Calculations on Cl<sub>6</sub>CrV in R-3 with DFT-PBE yield a volume of 21.5 Å³ per atom.
Calculations on F<sub>6</sub>LiMn<sub>2</sub> in Pc with r²SCAN+U yield a formation energy of -2.94 eV per atom.